Computed values

PET-OMat-S+D3(BJ) (machine-learned potential) run on RbK2Ag3Sb2 in No. 166 finished: mean atomic volume = 30.4 A^3/atom
HSE06 run on Ti2Ta2Ru in No. 139 finished: mean atomic volume = 16.4 A^3/atom
MACE-MPA-0+D3(BJ) (machine-learned potential) run on ordered Sr0.75Ba0.25S in No. 123 finished: mean atomic volume = 28.5 A^3/atom
HSE06 run on Ta2V2WCr in No. 99 finished: mean atomic volume = 14.9 A^3/atom